Simulation summary

Task: estimate the result of a mean-field microkinetic model on optB88-vdW//rev-vdW-DF2 (worse than guessing on published processes) for thermal ALD of MoSi2 on Mo/Si-terminated tetragonal MoSi2(110) from MoH2Cp2, then Si3H8 (doses: 10 Pa for 2 s then 100 Pa for 10 s, with 5 s purges) (remark: this model missed its lab check; the precursor already loosens a ligand as it lands; the model has no sink for the precursor's carbon, so any that stays limits growth; no growth of MoSi2, with solid C favoured; that may be false, as this functional puts deposition too far uphill).
Answer: net number of Mo atoms deposited per unit area per cycle at 200 °C 0.00 atoms/nm², net number of Si atoms deposited per unit area per cycle at 200 °C 0.00 atoms/nm², net number of Mo atoms deposited per unit area per cycle at 300 °C 0.00 atoms/nm², net number of Si atoms deposited per unit area per cycle at 300 °C 0.00 atoms/nm², net number of Mo atoms deposited per unit area per cycle at 400 °C 0.00 atoms/nm² and net number of Si atoms deposited per unit area per cycle at 400 °C 0.00 atoms/nm²

Q: What does a mean-field microkinetic model on r2SCAN+rVV10//rev-vdW-DF2 (worse than guessing on published processes) give for the thermal ALD cycle Mo(CO)6 / purge / (CH3)2NNH2 / purge for Mo on Mo(110) (doses: 10 Pa for 2 s then 100 Pa for 10 s, with 5 s purges) (remark: this model missed its lab check; the model has no sink for the precursor's carbon, so any that stays limits growth; saturation is unsure, as dense layers rebuild the surface; no growth of Mo, with solid C favoured; that may be false, as this functional puts deposition too far uphill; a gap in growth may be false, as a full layer can jam in the model)?
A: The net number of Mo atoms deposited per unit area per cycle at 300 °C is 0.022 atoms/nm².

Q: What does a mean-field microkinetic model on RPBE//rev-vdW-DF2 (worse than guessing on published processes) give for the Mo(N(CH$_{3}$)$_{2}$)4/purge/SiH$_{2}$Cl$_{2}$/purge thermal ALD process for Mo$_{5}$Si$_{3}$ on Mo$_{5}$Si$_{3}$(110) (Si termination) (doses: 10 Pa for 2 s then 100 Pa for 10 s, with 5 s purges) (remark: this model missed its lab check; growth from the precursor alone may be false; the model has no sink for the precursor's carbon, so any that stays limits growth; some by-products' volatility is assumed; no growth of Mo5Si3; that may be false, as this functional puts deposition too far uphill)?
A: The net number of Mo atoms deposited per unit area per cycle at 400 °C is 0.00 atoms/nm² and the net number of Si atoms deposited per unit area per cycle at 400 °C is 0.00 atoms/nm².